With HSEsol, we obtain for a (100) slab of orthorhombic Ga2AlSb3 (space group Cmc21) (13.0 Å thick) a computed bandgap energy of 1.39 eV.
With r2SCAN meta-GGA, we obtain for a (001) slab of tetragonal Mn3Fe4 (space group I4/mmm) (9.8 Å thick) a density of electronic states g(E) within roughly 0.2 eV on either side of the Fermi level of 0.753 states/eV per atom, a spin polarization near the Fermi level of -26.12 % and a maximum site-projected spin moment of 3.883 μB.
Calculations on tetragonal NiAlS2 (space group I-42d) with PBEsol+DMFT yield a largest persistent d-electron local moment in the paramagnet of 0.927 μB and an instantaneous d-shell moment (maximum over sites) of 1.038 μB.
With r2SCAN meta-GGA, we obtain for a Ge atom occupying an Al lattice site (Ge(Al)) in tetragonal ScFe2Al4 (space group I4/mmm) (1 in every 16 substituted) a density of electronic states g(E) within roughly 0.4 eV on either side of the Fermi level of 0.497 states/eV per atom, a spin polarization near the Fermi level of -15.11 %, a total spin magnetic moment of the cell of 16.48 μB and a maximum site-projected spin moment of 2.332 μB.
With r2SCAN meta-GGA, we obtain for a sheet of trigonal HfZrNbS6 (space group P312) (1-layer) (remark: doubtful: it includes the strain energy of another functional's geometry) an E_form of -1.55 eV atom⁻¹.
Calculations on orthorhombic TiVO4 (space group Pmc21) with r2SCAN meta-GGA yield a lattice constant a of 3.708 Å, a unit cell dimension b of 8.931 Å, a c-axis lattice parameter of 5.791 Å, a density ρ of 2.820 g/cm^3, a mean NN distance of 1.794 Å and an average distance from Ti to its 5 nearest neighbors of 1.896 Å.
Calculations on monoclinic LaPdPt3Al3 (space group P2/m) with DFT (PBEsol) yield a reflectance R at λ = 589 nm of 60.03 %, a real part of the complex refractive index at 589 nm of 1.961, an extinction coefficient κ (λ = 589 nm) of 3.295, a real part of the complex refractive index at 193 nm of 1.713 and an extinction coefficient κ (λ = 193 nm) of 1.694.
Calculations on monoclinic ordered W0.75Mo0.25S2 (space group Pm) with r2SCAN+D3(BJ) yield a lattice constant a of 7.177 Å, a unit cell dimension b of 3.171 Å, a c-axis lattice parameter of 9.579 Å, a density ρ of 6.980 g/cm^3, a mean NN distance of 2.402 Å and an angle β between the conventional lattice vectors a and c of 99.43 degrees.
With r2SCAN meta-GGA, we obtain for monoclinic La4AuBr5 (space group C2/m) a lattice constant a of 19.08 Å, a unit cell dimension b of 4.255 Å and a c-axis lattice parameter of 8.938 Å.
Calculations on a Ge atom occupying a Ga lattice site (Ge(Ga)) in cubic CrIrGa2 (space group Fm-3m) (1 in every 16 substituted) with r2SCAN+rVV10 yield a density of electronic states g(E) within roughly 0.4 eV on either side of the Fermi level of 0.397 states/eV per atom, a spin polarization near the Fermi level of 55.50 %, a total spin magnetic moment of the cell of 27.16 μB and a maximum site-projected spin moment of 3.420 μB.
With r2SCAN+rVV10, we obtain for a (010) slab of monoclinic Ba4Sr2Ca3 (space group C2/m) (9.3 Å thick) a density of electronic states g(E) within roughly 0.2 eV on either side of the Fermi level of 1.612 states/eV per atom.
Calculations on an Al atom occupying a Mo lattice site (Al(Mo)) (site 3 of 3) in a sheet of W2Mo3S2Se8 (1 in every 6 substituted) with SCAN+rVV10 yield an electron affinity χ of 5.20 eV.
Calculations on a Zr atom occupying a vanadium lattice site (Zr(V)) in C15 TaV2 (space group Fd-3m) (1 in every 16 substituted) with r2SCAN meta-GGA yield a density of electronic states g(E) within roughly 0.4 eV on either side of the Fermi level of 1.148 states/eV per atom.
With DFT (PBEsol), we obtain for a Ru atom occupying an Y lattice site (Ru(Y)) in rock salt yttrium mononitride (25% Ru doping) a computed occupied-unoccupied gap of 0.000 eV.
Calculations on orthorhombic Pt4Zn2InGa (space group Amm2) with r2SCAN meta-GGA yield a density of electronic states g(E) within roughly 0.4 eV on either side of the Fermi level of 0.252 states/eV per atom.
Calculations on As substituting for S (site 6 of 7) in MgCd2Zn4S7 (space group Cm) (1 in 14) with HSE06 hybrid DFT yield a computed widest band gap in the vicinity of the Fermi level of 1.742 eV and a computed occupied-unoccupied gap of 0.000 eV.
With r2SCAN meta-GGA, we obtain for a (11-20) slab of hexagonal ordered Ba0.75Ca0.25 (space group P-6m2) (6.3 Å thick) a mean NN distance of 4.157 Å, a height difference between the highest and lowest nuclei in the film of 4.854 Å and a minimum nearest-neighbour distance of 3.881 Å.
Calculations on a Pd atom occupying a Ni lattice site (Pd(Ni)) (next to 8 Cu and 2 Ni) in triclinic YNi3Cu9 (space group P-1) (1 in every 6 substituted) with DFT (PBEsol) yield a density of electronic states g(E) within roughly 0.4 eV on either side of the Fermi level of 0.504 states/eV per atom.
Calculations on trigonal Ti3TaSn2 (space group P-3m1) with DFT (PBEsol) yield a computed bandgap energy of 0.00 eV.
With optB88-vdW, we obtain for SrYPb6 (space group Fm-3m) a polycrystalline transverse sound velocity of 1.188 km/s and a Debye temperature from elastic wave velocities of 126.9 K.
Calculations on a neutral native Mg interstitial (Mg(i)) in monoclinic Mg2Cd4S5Se (space group Cm) (supercell of 36 atoms) with DFT (PBEsol) (remark: doubtful) yield a total spin magnetic moment of the cell of 0.241 μB and a maximum site-projected spin moment of 0.069 μB.
With DFT (PBEsol), we obtain for triclinic Ga2AlIn3N6 (space group P1) a hole eff. mass (directional harmonic avg.) of 0.239 m_e, a median optical transition energy of 5.619 eV and an alloy formation enthalpy from the Cc parent compounds GaAl2N3 and GaIn2N3 of 22.27 meV/atom.
With HSE06 hybrid DFT, we obtain for the (010) surface of Ba5Bi2O2 (space group C2/m) (11.1 Å film) a computed Eg^dir of 0.406 eV.
Calculations on an Al atom occupying a Zn lattice site (Al(Zn)) in CsCl-type ScZn (1 in every 16 substituted) with r2SCAN meta-GGA yield a density of electronic states g(E) within roughly 0.4 eV on either side of the Fermi level of 0.724 states/eV per atom.
With TM, we obtain for a sheet of CuAsO2 a computed widest band gap in the vicinity of the Fermi level of 2.029 eV and a computed occupied-unoccupied gap of 2.029 eV.
Calculations on the (001) surface of MnB (space group Cmcm) (8.8 Å film) with PBEsol+SOC yield a magnetic moment per atom of 1.01 μB per atom.
Calculations on La2PtPdP2 (space group P-6m2) with SOGGA yield a density of electronic states g(E) within roughly 0.4 eV on either side of the Fermi level of 0.404 states/eV per atom.
Calculations on tetragonal BaPb3Cu4Te8 (space group I4mm) with r2SCAN meta-GGA (remark: doubtful: the cell and its end members may not have kept one structure) yield an alloy formation enthalpy from the P4/nmm parent compounds BaCuTe2 and PbCuTe2 of -5.246 meV/atom.
With DFT (PBEsol), we obtain for monoclinic ordered TlBr0.8I0.2 (space group C2/m) a computed bandgap energy of 1.81 eV.
Calculations on a (101) slab of tetragonal PdZrAs2 (space group P4/nmm) (14.2 Å thick) with HSE06 hybrid DFT (remark: doubtful: it includes the strain energy of another functional's geometry) yield a surface energy of 1.23 J/m^2.
With HSE06 hybrid DFT, we obtain for orthorhombic W2Co3 (space group Fdd2) a density of electronic states g(E) within roughly 0.4 eV on either side of the Fermi level of 0.525 states/eV per atom.
Calculations on the (101) surface of SrCa5Zn4 (space group P4/mmm) (10.8 Å film) with HSE06 hybrid DFT yield a computed bandgap energy of 0.00 eV.